Experiment gives H1 Na1 (Fm-3m) a formation enthalpy of -56 kJ/mol (298 K, calorimetry). With r2SCAN+rVV10, we obtain for H1 Na1 in Fm-3m, #225 an energy of formation of -0.30 eV per atom.
Calculations on Br2 Cl6 I3 Sb1 in P-1, #2 with r2SCAN+rVV10 yield a shear modulus of 6 GPa and a Young's modulus of 15 GPa.